r²SCAN+rVV10 run on Ag/1T-HfSe2 monolayer with one upper-face Se monovacancy (one Ag atom, no substrate), at the transition state for passing through (remark: the spin state depends on the k-mesh) finished: Hirshfeld atomic spin moment, Ag = 0.15 μ_B, total magnetization = 1 μ_B
r²SCAN+rVV10 run on one Ag atom on free-standing pristine monolayer 1T-HfS2, at the transition state for passing through (remark: the spin state depends on the k-mesh) finished: Hirshfeld atomic spin moment, Ag = 0.00 μ_B, total magnetization = 1 μ_B